the Σ5 (310)[001] symmetric tilt grain boundary in fcc Ag, pulled along its normal at 0 K with the lateral lattice held, 40-site bicrystal 4.1 Å across at its narrowest with boundaries 13 Å apart, 450 eV cutoff | r²SCAN (remark: not checked against measurements; usually a few % past an instability) | theoretical strength σ_th (maximum normal stress in tension) 9.4 GPa
amorphous multicomponent oxide with In, Ga and Zn cations in a mole ratio of 2:2:1, O atom (bonded to 1 In, 1 Ga and 1 Zn; 3.72 Å from the defect) at interstitial H (charge -1; as a hydroxyl; nearest metals Zn at 2.6 Å, In at 2.7 Å, In at 2.8 Å, In at 3.0 Å and Ga at 3.2 Å) | LAK on r2SCAN geometries (remark: such values missed their lab check; a learned potential made the glass; metals trap two of the electrons, and in HSE06 such forms are almost never as stable as charge +1; includes a lasting rearrangement of the glass; the sign means little, as η is near 1) | ¹⁷O QCC (C_Q) 4.88 MHz
wurtzite AlN(0001) thin-film capacitor with its top and bottom W(110) electrodes shorted together, 8 cation planes thick, bcc W strained to fit the film, abrupt single-domain model, polarized from bottom to top, with one N moved from the film's outermost layer into the electrode at the bottom interface, one per 42 Å², neutral cell, planes counted from the interface that the polarization points away from | r2SCAN+rVV10 (remark: not checked against measurements) | layer-averaged cation Bader charge (cation layer 1) 2.10 e | layer-averaged cation Bader charge (cation layer 2) 2.40 e | layer-averaged cation Bader charge (cation layer 3) 2.40 e | layer-averaged cation Bader charge (cation layer 4) 2.40 e | layer-averaged cation Bader charge (cation layer 5) 2.40 e | layer-averaged cation Bader charge (cation layer 6) 2.40 e
amorphous InGaZnO4 of low density (5.53 g/cm³), Ga atom (bonded to 4 O; 2.00 Å from the defect) at an O vacancy (charge +2; the missing O was bonded to 1 In, 1 Ga and 1 Zn; nearest metals Ga at 2.0 Å, Zn at 2.1 Å, In at 2.3 Å, Ga at 2.6 Å and Ga at 3.3 Å) | r²SCAN (remark: such values missed their lab check; a learned potential made the glass; includes a lasting rearrangement of the glass) | ⁷¹Ga C_Q -14.8 MHz | electric field gradient asymmetry parameter 0.80
halite-type Al0.83Sc0.17N with lanthanum replacing 4.17% of the host cations, stress-free, one quasi-random Al38Sc8La2N48 cell | r2SCAN+rVV10 | effective coordination of N atoms 5.4 | average first-shell bond length of N 2.060 Å
orthorhombic LuOsB2 (Pnma), r2SCAN structure, axes b < a < c | r2SCAN + Boltzmann transport with a constant relaxation time (remark: this method missed its lab check on Hall coefficients for a constant mean free path; a component's sign depends on the scattering that is assumed) | ordinary low-field Hall coefficient R_H for B ∥ a at 295 K (negative for electrons) -18.7 ×10⁻¹⁰ m³/C | 295 K ordinary Hall coeff. (low field, B along b, − for electrons, + for holes) -1.94 ×10⁻¹⁰ m³/C | low-field ordinary Hall coeff. (295 K, B ∥ c, n-type negative) -3.81 ×10⁻¹⁰ m³/C | orientation-averaged normal Hall coefficient at 295 K (low field, negative for n-type conduction) -8.14 ×10⁻¹⁰ m³/C
AlN in the sodium chloride structure with Ca occupying 8.33% of the cation positions and O occupying 8.33% of the anion positions, stress-free, one quasi-random Al44Ca4N44O4 cell | r2SCAN+rVV10 (remark: this method missed its lab check) | relative energy with respect to the wurtzite phase 310.6 meV per formula unit
180° domain wall on the (10-10) plane in wurtzite Al0.574Zn0.213Ti0.213N, the zigzag inversion boundary IDB*, one random arrangement of 216 sites | r2SCAN+rVV10 (remark: not checked against measurements) | domain-wall energy 214 mJ/m²
the gas-phase reaction GeMe2Cl2 → GeMe2Cl + Cl | PBE0-D3(BJ) | BDE at 298 K 412.3 kJ mol⁻¹ | entropy change of the reaction at 298 K and 1 bar 144 J/(mol K)
Cu (Fm-3m), in tension along [221], other stresses relaxed | r²SCAN | minimum eigenvalue of the acoustic tensor at 6.2% tensile strain 3.7 GPa
wurtzite gallium nitride, F(i)–V(Ga) complex, charge -1, spin 1/2, about C1 symmetry, nucleus: Ga with 4 N at 1.93 to 1.95 Å, 1.93 Å from the atom with the most spin | r2SCAN on HSE06 geometries (remark: the sign means little, as η is near 1) | C_Q(⁶⁹Ga) 9.69 MHz
AlSb (F-43m), Zr on Al's site | r2SCAN+rVV10 | Bader charge on Zr for defect charge state q = +1 1.58 e | Bader charge on Zr for defect charge state q = 0 1.41 e | Bader charge on Zr for defect charge state q = -1 1.20 e
amorphous Si3N4 with 4.3 F and 4.3 NH per nm², etch step (*N)2SiF2 + CF4(g) → (*N)SiF3 + *N(CF3) (CF4 breaking the Si-N back bond; once the site has reacted with 1 HF), at the Si that starts bonded to F at 1.58, F at 1.58, N at 1.72 and N at 1.74 Å, whose 1.72 Å bond breaks, 1.16 nm² cell | r2SCAN+rVV10 (remark: one patch of a glass that a learned potential made; one site of one small amorphous model; the surface is metastable, as it has a lower form) | vacuum-referenced highest occupied eigenvalue of the slab prior to the step -6.28 eV | E_LUMO (slab, before reaction, vs. vacuum) -2.10 eV | Δμ_⊥ per cell (initial surface → TS, outward positive) 0.16 e Å | Hirshfeld charge at the saddle point on the N atom taking part in the reaction -0.31 e
bare NiAl(110), S atom (in OS; bonded to O, and to Ni and Al of the surface) of reacted SOCl2 (split into OS (on Al and Ni) and 2 × Cl (on Al and Ni)), coverage 1.08 per nm² | PBEsol ΔSCF on r2SCAN+rVV10 geometries (remark: not checked against measurements; other products may be lower) | work-function-corrected S 2p3/2 binding-energy shift (φ of the adsorbate-free surface added) relative to S coordinated by O and 2 Cl in the free SOCl2 molecule -6.65 eV
isolated Fe⁰–Re⁰ atom pair, lowest electronic state found, relative to the separate atoms | scalar-relativistic LDA (remark: not checked against measurements; lacks spin-orbit coupling, which matters here) | interaction energy at a separation of 1 Å 124.5 eV | interaction energy at a separation of 1.1 Å 70.67 eV | interaction energy at a separation of 1.2 Å 38.55 eV | interaction energy at a separation of 1.3 Å 19.52 eV | interaction energy at a separation of 1.4 Å 8.452 eV | interaction energy at a separation of 1.5 Å 2.179 eV
HCHO surface species on tetragonal MoSi2(110) with Mo and Si in the outermost layer | optB88-vdW//rev-vdW-DF2 (remark: the same calculation in rev-vdW-DF2 missed its lab check) | E_ads (negative if bound) -1.90 eV | E_form (ref. CH4(g), H2O(g), H2(g)) 0.37 eV
pristine Ru(0001), reaction [C3H7O]* + HfCl4 → Cl* + [C3H7O]HfCl3* at a full inhibitor layer of isopropanol (bound by iPrOH → C3H7O* + ½ H2; 3.8 per nm²), less one molecule per cell,, 1.57 nm² cell | optB88-vdW//r2SCAN+rVV10 (remark: not checked against measurements) | reaction energy with the products still adsorbed, referenced to the separated reactants -2.78 eV
isolated S⁰–Pt⁰ atom pair, lowest electronic state found, relative to the separate atoms | scalar-relativistic MP2 (remark: not checked against measurements; lacks spin-orbit coupling, which matters here) | interaction energy at a separation of 1 Å 127.1 eV | interaction energy at a separation of 1.1 Å 76.30 eV | interaction energy at a separation of 1.2 Å 45.31 eV | interaction energy at a separation of 1.3 Å 25.93 eV | interaction energy at a separation of 1.4 Å 13.63 eV | interaction energy at a separation of 1.5 Å 5.836 eV
zinc-blende SiGe, V(Si)–Ga(Si) complex, an ordered alloy, net spin 0 μB at charge -1 and 1 μB at charge -2 | r²SCAN (remark: the same atoms are lower as another defect; the spin is unsure; the pair isn't bound at some charges; such values missed their lab check) | emission bandwidth at 0 K for electron capture by a center of charge -1 0.08 eV | spectral width of the emission at T = 0 K (h⁺ capture, initial q = -2) 0.06 eV
Mo(PF2)(PF3)(ads) → Mo(PF3)(ads) + PF2(ads) on Mo(110) | rev-vdW-DF2 (remark: this method puts whole depositions too far uphill) | reaction energy with each species adsorbed separately 0.04 eV
gaseous CoH2Cl⁻, quartet, anion of: chlorodihydridocobalt | B2GP-PLYP-D3(BJ)//ωB97X-D3(BJ) | E_elec(S = 1/2) − E_elec(S = 3/2) 0.21 eV
Langmuir–Hinshelwood reaction between Al(CH3CH(CH2)CH3)3* and IrF6* yielding Al(CH3CH(CH2)CH3)3F* and IrF5* on the Al/Ir-terminated IrAl(110) slab | rev-vdW-DF2 (remark: this method puts whole depositions too far uphill; the surface itself rearranges; a bond is so stretched that an adsorbate may be little more than its pieces) | reaction energy with each species adsorbed separately -2.79 eV
amorphous HfO2 surface bearing 6.7 OH groups per nm², reaction O-H* + Ru(tmm)(CO)3 → O-Ru(CO)3(tmm·H)* (Ru(tmm)(CO)3 = tricarbonyl(trimethylenemethane)ruthenium) at a full inhibitor layer of aniline (bound by aniline + OH* → C6H6N* + H2O; 4.2 per nm²), 1.19 nm² cell | ωB97M-V//r2SCAN+rVV10 (remark: not checked against measurements; from a constrained structure, not a true saddle; one patch of a glass that a learned potential made) | E_TS relative to the separated reactants 4.25 eV | E_a from the adsorbed state 4.78 eV | transition-state energy difference between the inhibited and uninhibited surfaces (inhibited − uninhibited, each at its best site) 3.69 eV
reaction Al(acac)I2* → Al(acac)I* + I* on Al-terminated θ-CuAl2(001), acac: acetylacetonate | harmonic transition-state theory on optB88-vdW//rev-vdW-DF2 (remark: the same calculation in rev-vdW-DF2 missed its lab check on barriers; an adsorbate has partly split) | log10(k_f/s⁻¹) at 200 °C 11.2 | log10(k_f/s⁻¹) at 300 °C 11.4 | log10(k_f/s⁻¹) at 400 °C 11.5